DFT results

We ran HSE on the (010) face of copper(II) hexafluorozirconate (CuZrF6) (space group P-1) (outermost layer F, subsurface 2 F, from the bulk band edges) and found that its ionization energy is 10.03 eV.